Computed values

At the r2SCAN+U level, monoclinic Ti2Cr4O9 [Cc] shows a ΔEf of -2.61 eV atom⁻¹.
According to r2SCAN+rVV10, hexagonal Rb3Se2S [P-62m] has a ΔEf of -1.10 eV atom⁻¹.
According to r²SCAN, tetragonal ordered BeSn0.5Ge0.5Sb2 [I-4] has a ΔEf of -0.01 eV atom⁻¹.
At the r2SCAN+U level, LiMnAsO4 [Pnma] shows a ΔEf of -1.95 eV atom⁻¹.
According to HSE, rhombohedral CuTmO2 [R-3m] has a ΔEf of -2.57 eV atom⁻¹.
According to HSE, tetragonal ordered Zr0.75Ti0.25O2 [I-42m] has a ΔEf of -3.47 eV atom⁻¹.
According to r2SCAN+U, tetragonal UCaLiF8 [I-4] has a ΔEf of -3.76 eV atom⁻¹.
At the r2SCAN+rVV10 level, monoclinic GaLa2Ge2 [C2/m] shows a ΔEf of -0.89 eV atom⁻¹.
According to r²SCAN, Ti3OsB4 [Pmmm] has a ΔEf of -1.03 eV atom⁻¹.
According to r2SCAN+U, CaLaFeMoO6 [Pc] has a ΔEf of -2.73 eV atom⁻¹.
At the r²SCAN level, tetragonal SnCdAg2Te4 [I-42m] shows a ΔEf of -0.27 eV atom⁻¹.
According to r²SCAN, orthorhombic Cu2BaTe2 [Pnma] has a ΔEf of -0.86 eV atom⁻¹.